{"compound": "La3NiSn", "space_group": "P63/mmc", "method": "DFT-r2SCAN", "5d-projected electron count per La site in the occupied bands": 2.3, "centroid of the occupied La 5d PDOS (EF = 0) [eV]": -1.79, "4f-projected electron count per La site in the occupied bands": 0.2, "centroid of the occupied La 4f PDOS (EF = 0) [eV]": -1.39, "3d-projected electron count per Ni site in the occupied bands": 8.8, "centroid of the occupied Ni 3d PDOS (EF = 0) [eV]": -2.53}
{"compound": "TiMnRuGe", "space_group": "I-4m2", "method": "DFT-r2SCAN", "3d-projected electron count per Ti site in the occupied bands": 2.9, "centroid of the occupied Ti 3d PDOS (EF = 0) [eV]": -2.45, "3d-projected electron count per Mn site in the occupied bands": 5.7, "centroid of the occupied Mn 3d PDOS (EF = 0) [eV]": -3.02, "4d-projected electron count per Ru site in the occupied bands": 7.5, "centroid of the occupied Ru 4d PDOS (EF = 0) [eV]": -2.94}
{"compound": "Ba8Ni2Au", "space_group": "C2/m", "method": "DFT-r2SCAN", "5p-projected electron count per Ba site in the occupied bands": 6.0, "centroid of the occupied Ba 5p PDOS (EF = 0) [eV]": -14.46, "3d-projected electron count per Ni site in the occupied bands": 9.2, "centroid of the occupied Ni 3d PDOS (EF = 0) [eV]": -1.40, "5d-projected electron count per Au site in the occupied bands": 9.8, "centroid of the occupied Au 5d PDOS (EF = 0) [eV]": -4.79}
{"compound": "C9H7IN2O", "space_group": "P-1", "method": "r2SCAN+rVV10", "2p-projected electron count per N site in the occupied bands": 3.6, "occupied N 2p band centre relative to the VBM [eV]": -4.60, "5p-projected electron count per I site in the occupied bands": 4.9, "occupied I 5p band centre relative to the VBM [eV]": -1.63}
{"compound": "Mo2CoRh", "space_group": "Pmmm", "method": "DFT-r2SCAN", "4d-projected electron count per Mo site in the occupied bands": 5.2, "centroid of the occupied Mo 4d PDOS (EF = 0) [eV]": -2.84, "3d-projected electron count per Co site in the occupied bands": 7.7, "centroid of the occupied Co 3d PDOS (EF = 0) [eV]": -2.33, "4d-projected electron count per Rh site in the occupied bands": 8.2, "centroid of the occupied Rh 4d PDOS (EF = 0) [eV]": -3.26}
{"compound": "C2HN3PbS", "space_group": "Pbca", "method": "r2SCAN+rVV10", "6s-projected electron count per Pb site in the occupied bands": 1.9, "occupied Pb 6s band centre relative to the VBM [eV]": -6.67, "6p-projected electron count per Pb site in the occupied bands": 1.2, "occupied Pb 6p band centre relative to the VBM [eV]": -3.63, "2p-projected electron count per C site in the occupied bands": 2.3, "occupied C 2p band centre relative to the VBM [eV]": -6.08}
{"compound": "MgIr", "space_group": "C2/m", "method": "DFT-r2SCAN", "5d-projected electron count per Ir site in the occupied bands": 8.4, "centroid of the occupied Ir 5d PDOS (EF = 0) [eV]": -2.79}
{"compound": "ScMgRhIn3", "space_group": "Pmma", "method": "DFT-r2SCAN", "3d-projected electron count per Sc site in the occupied bands": 1.8, "centroid of the occupied Sc 3d PDOS (EF = 0) [eV]": -1.82, "4d-projected electron count per Rh site in the occupied bands": 8.6, "centroid of the occupied Rh 4d PDOS (EF = 0) [eV]": -2.52, "5s-projected electron count per In site in the occupied bands": 1.2, "centroid of the occupied In 5s PDOS (EF = 0) [eV]": -6.09}
{"compound": "CaSc5Bi6", "space_group": "C2/m", "method": "r2SCAN+rVV10", "3d-projected electron count per Sc site in the occupied bands": 1.7, "centroid of the occupied Sc 3d PDOS (EF = 0) [eV]": -1.61, "6s-projected electron count per Bi site in the occupied bands": 1.7, "centroid of the occupied Bi 6s PDOS (EF = 0) [eV]": -10.49, "6p-projected electron count per Bi site in the occupied bands": 4.1, "centroid of the occupied Bi 6p PDOS (EF = 0) [eV]": -1.95}
{"compound": "Pd12Cu6Al", "space_group": "R-3", "method": "DFT-r2SCAN", "4d-projected electron count per Pd site in the occupied bands": 9.4, "centroid of the occupied Pd 4d PDOS (EF = 0) [eV]": -2.68, "3d-projected electron count per Cu site in the occupied bands": 9.8, "centroid of the occupied Cu 3d PDOS (EF = 0) [eV]": -2.14, "3p-projected electron count per Al site in the occupied bands": 2.0, "centroid of the occupied Al 3p PDOS (EF = 0) [eV]": -3.91}
{"compound": "CsBaZnF6", "space_group": "Imma", "method": "DFT-r2SCAN", "5p-projected electron count per Cs site in the occupied bands": 6.0, "occupied Cs 5p band centre relative to the VBM [eV]": -4.55, "5p-projected electron count per Ba site in the occupied bands": 5.9, "occupied Ba 5p band centre relative to the VBM [eV]": -8.63, "3d-projected electron count per Zn site in the occupied bands": 9.6, "occupied Zn 3d band centre relative to the VBM [eV]": -4.74}
{"compound": "C6H26As2Mn3N8S6", "space_group": "P-1", "method": "r2SCAN+rVV10", "4p-projected electron count per As site in the occupied bands": 2.4, "occupied As 4p band centre relative to the VBM [eV]": -4.21, "2p-projected electron count per N site in the occupied bands": 3.8, "occupied N 2p band centre relative to the VBM [eV]": -7.06, "1s-projected electron count per H site in the occupied bands": 0.5, "occupied H 1s band centre relative to the VBM [eV]": -7.38}
{"compound": "Rh5Pt4Zn", "space_group": "Pmmm", "method": "DFT-r2SCAN", "4d-projected electron count per Rh site in the occupied bands": 8.3, "centroid of the occupied Rh 4d PDOS (EF = 0) [eV]": -2.69, "5d-projected electron count per Pt site in the occupied bands": 8.9, "centroid of the occupied Pt 5d PDOS (EF = 0) [eV]": -3.84, "3d-projected electron count per Zn site in the occupied bands": 10, "centroid of the occupied Zn 3d PDOS (EF = 0) [eV]": -7.23}
{"compound": "Pd4B", "space_group": "I41/amd", "method": "DFT-r2SCAN", "4d-projected electron count per Pd site in the occupied bands": 9.2, "centroid of the occupied Pd 4d PDOS (EF = 0) [eV]": -2.84, "2p-projected electron count per B site in the occupied bands": 2.2, "centroid of the occupied B 2p PDOS (EF = 0) [eV]": -4.96}
{"compound": "Cu5GaGe", "space_group": "Cmcm", "method": "DFT-r2SCAN", "3d-projected electron count per Cu site in the occupied bands": 9.7, "centroid of the occupied Cu 3d PDOS (EF = 0) [eV]": -3.37, "4s-projected electron count per Ga site in the occupied bands": 1.3, "centroid of the occupied Ga 4s PDOS (EF = 0) [eV]": -7.17, "4p-projected electron count per Ga site in the occupied bands": 2.7, "centroid of the occupied Ga 4p PDOS (EF = 0) [eV]": -4.00}
{"compound": "Cr3NiRh4", "space_group": "I4/mmm", "method": "DFT-r2SCAN", "3d-projected electron count per Cr site in the occupied bands": 4.9, "centroid of the occupied Cr 3d PDOS (EF = 0) [eV]": -2.07, "3d-projected electron count per Ni site in the occupied bands": 8.7, "centroid of the occupied Ni 3d PDOS (EF = 0) [eV]": -2.09, "4d-projected electron count per Rh site in the occupied bands": 8.3, "centroid of the occupied Rh 4d PDOS (EF = 0) [eV]": -2.94}
{"compound": "La2U2Se9", "space_group": "Pmma", "method": "r2SCAN+rVV10", "4p-projected electron count per Se site in the occupied bands": 4.3, "centroid of the occupied Se 4p PDOS (EF = 0) [eV]": -2.91}
{"compound": "C3H10Cl2N2O4", "space_group": "P-1", "method": "r2SCAN+rVV10", "2p-projected electron count per N site in the occupied bands": 3.3, "occupied N 2p band centre relative to the VBM [eV]": -4.74, "3p-projected electron count per Cl site in the occupied bands": 3.2, "occupied Cl 3p band centre relative to the VBM [eV]": -3.10}
{"compound": "Ba6AgN3", "space_group": "P21/m", "method": "r2SCAN+rVV10", "4d-projected electron count per Ag site in the occupied bands": 9.9, "centroid of the occupied Ag 4d PDOS (EF = 0) [eV]": -5.15, "5p-projected electron count per Ba site in the occupied bands": 5.9, "centroid of the occupied Ba 5p PDOS (EF = 0) [eV]": -13.84, "2p-projected electron count per N site in the occupied bands": 4.7, "centroid of the occupied N 2p PDOS (EF = 0) [eV]": -1.95}
{"compound": "BaCaAu2Zn2", "space_group": "P-3m1", "method": "DFT-r2SCAN", "5p-projected electron count per Ba site in the occupied bands": 6.0, "centroid of the occupied Ba 5p PDOS (EF = 0) [eV]": -14.04, "5d-projected electron count per Au site in the occupied bands": 9.8, "centroid of the occupied Au 5d PDOS (EF = 0) [eV]": -4.74, "3d-projected electron count per Zn site in the occupied bands": 10, "centroid of the occupied Zn 3d PDOS (EF = 0) [eV]": -7.50}
{"compound": "YScAuIn", "space_group": "F-43m", "method": "DFT-r2SCAN", "5s-projected electron count per In site in the occupied bands": 1.3, "centroid of the occupied In 5s PDOS (EF = 0) [eV]": -5.96, "5p-projected electron count per In site in the occupied bands": 2.8, "centroid of the occupied In 5p PDOS (EF = 0) [eV]": -2.13}
{"compound": "Rb2(AsF6)F2", "space_group": "C2/m", "method": "DFT-r2SCAN", "2p-projected electron count per F site in the occupied bands": 5.5, "occupied F 2p band centre relative to the VBM [eV]": -2.62}
{"compound": "Ca2AgGa2", "space_group": "P4/mbm", "method": "DFT-r2SCAN", "4d-projected electron count per Ag site in the occupied bands": 9.8, "centroid of the occupied Ag 4d PDOS (EF = 0) [eV]": -4.79, "4s-projected electron count per Ga site in the occupied bands": 1.5, "centroid of the occupied Ga 4s PDOS (EF = 0) [eV]": -5.96, "4p-projected electron count per Ga site in the occupied bands": 2.9, "centroid of the occupied Ga 4p PDOS (EF = 0) [eV]": -1.69}
{"compound": "Ca2Rh2As", "space_group": "Fdd2", "method": "DFT-r2SCAN", "4d-projected electron count per Rh site in the occupied bands": 8.7, "centroid of the occupied Rh 4d PDOS (EF = 0) [eV]": -2.03, "4s-projected electron count per As site in the occupied bands": 1.6, "centroid of the occupied As 4s PDOS (EF = 0) [eV]": -11.71, "4p-projected electron count per As site in the occupied bands": 3.9, "centroid of the occupied As 4p PDOS (EF = 0) [eV]": -3.85}